Calculated properties

Crystal	Symmetry	System	Theory	Bandgap from single-shot GW on top of HSE06 [eV]	Minimum spin-conserving direct band gap (HSE06+G0W0) [eV]	CBM spin splitting ΔE_CBM (G₀W₀/HSE06) [eV]	Valence band edge spin splitting (HSE06+G0W0) [eV]	expt.
Fe₃TaO₆	P1	start: HSE06	G0W0 from HSE06	1.61	1.77	1.73	0.18	-
CdMn₂O₃	Cc	start: HSE06	G0W0 from HSE06	1.81	1.81	0.00	0.00	-
ZnVF₄	I4₁md	start: HSE06	G0W0 from HSE06	4.72	4.77	0.00	0.00	-
rutile NiF₂	-	start: HSE06	G0W0 from HSE06	8.06	8.14	0.00	0.00	band gap = 9.0 eV